Calculated properties

TASK predicts that Hf3VS8 (space group R-3m) has a density of states within about 0.4 eV of the Fermi level of 0.298 states/eV per atom, a spin polarisation near the Fermi level of 91.11 % and a largest spin moment on one atom of 1.402 μB. DFT (PBEsol) predicts that KSeO$_{2}$F (space group No. 11) (remark: doubtful) has an electron effective mass of 0.98 electron masses. HSE03+SOC gives SrCaPd2Al4Si2 (space group C2) (+2.4% biaxial strain in the (100) plane) a computed band gap of 0.0 eV. PET-OMat-S (machine-learned potential) predicts that Co3Pd2Ni (space group Imma) (remark: doubtful: it relaxed to a cell whose proportions differ from the given one's by over 8%; without LO-TO splitting) has a highest zone-center phonon of 246 cm⁻¹. N12 predicts that CrAs$_{2}$ (space group No. 34) (at 5 GPa) has a volume of 15 Å³ per atom. HLE17 gives HfGa$_{2}$MgO$_{6}$ (space group No. 146) an electron effective mass of 0.43 electron masses. AM05 predicts that CuAu-type IrNb has a density of states within about 0.2 eV of the Fermi level of 0.805 states/eV per atom and a mean Fermi velocity of 6.250 10⁵ m/s. BEEF-vdW predicts that Zn$_{6}$S$_{2}$Te$_{3}$Se (space group No. 1) (at 1 GPa) has an electron effective mass of 0.12 electron masses. TM gives FePdNi (space group Amm2) a density of states within about 0.2 eV of the Fermi level of 0.725 states/eV per atom, a spin polarisation near the Fermi level of -64.33 % and a largest spin moment on one atom of 2.961 μB. SCAN gives SiGe7 (space group P-4m2) a volume of 22 Å³ per atom. MS0 gives Sc2TiPd (space group P4/mmm) a volume of 19 Å³ per atom. HSE06 hybrid DFT predicts that FePb$_{2}$H$_{6}$ (space group No. 225) has a computed smallest direct gap of 2.110 eV and a median energy of the optical transitions of 5.866 eV. r2SCAN meta-GGA predicts that NbWCd$_{2}$N$_{4}$ (space group No. 187) (at 2.5 GPa) has a reflectance at 589 nm of 33.98 %, a refractive index at 589 nm of 3.458, an extinction coefficient at 589 nm of 1.038, a refractive index at 193 nm of 2.759 and an extinction coefficient at 193 nm of 2.342. PET-OMat-S (machine-learned potential) predicts that Hg$_{2}$PdTa (space group No. 123) has a volume of 19 Å³ per atom. PBEsol+SOC predicts that LaSb2O4Cl (space group P4/mmm) has a computed smallest direct gap of 1.453 eV. DFT-LDA gives Bi$_{2}$Ti$_{6}$O (space group No. 12) (remark: doubtful: it includes the strain energy of another functional's geometry) a formation energy of -0.7 eV per atom.